DFT results

Within PBE0-D3(BJ)//ωB97X-D3(BJ), the gas-phase dissociative electron attachment e⁻ + HfCl3(SMe) → HfCl3 + SMe⁻ (remark: not checked against measurements) is found to have an E<sub>th</sub> (thermochemical, 0 K) of 2.13 eV.
Within r2SCAN-D4//ωB97X-D3(BJ), the gas-phase dissociative electron attachment e⁻ + CuCl(PMe3) → Cu(PMe3) + Cl⁻ (remark: not checked against measurements) is found to have an E<sub>th</sub> (thermochemical, 0 K) of 1.63 eV.
the gas-phase ion-pair formation e⁻ + SiF2(NHtBu) → SiF2⁻ + NHtBu⁺ (rearranged) + e⁻ was studied in PBE0-D3(BJ)//ωB97X-D3(BJ) (remark: not checked against measurements), where its E<sub>th</sub> (thermochemical, 0 K) equals 6.92 eV.
the gas-phase dissociative electron attachment e⁻ + GaBr3(OMe2) → GaBr2(OMe2)⁻ (as loosely held pieces) + Br was studied in B2GP-PLYP-D3(BJ)//ωB97X-D3(BJ) (remark: not checked against measurements), where its E<sub>th</sub> (thermochemical, 0 K) equals 1.21 eV.
the gas-phase dissociative ionization e⁻ + AlMe2(CH2tBu) → AlMe(CH2tBu) + CH3⁺ + 2 e⁻ was studied in r2SCAN-D4//ωB97X-D3(BJ) (remark: not checked against measurements), where its E<sub>th</sub> (thermochemical, 0 K) equals 13.38 eV.
Within PBE0-D3(BJ)//ωB97X-D3(BJ), the gas-phase dissociative ionization e⁻ + GaMe2(CH2SiMe3) → GaMe(CH2SiMe3) + CH3⁺ + 2 e⁻ (remark: not checked against measurements) is found to have an E<sub>th</sub> (thermochemical, 0 K) of 13.13 eV.
Within B2GP-PLYP-D3(BJ)//ωB97X-D3(BJ), the gas-phase dissociative electron attachment e⁻ + RhCp(CNMe) → Rh(CNMe)⁻ + Cp (CNMe: methyl isocyanide) (remark: not checked against measurements; a ground state's spin is unsure) is found to have an E<sub>th</sub> (thermochemical, 0 K) of 1.77 eV.
the gas-phase DEA reaction SiHCl<sub>3</sub> + e⁻ → SiCl<sub>3</sub>⁻ + H was studied in ωB97M-V//ωB97X-D3(BJ) (remark: not checked against measurements), where its E<sub>th</sub> (thermochemical, 0 K) equals 0.90 eV.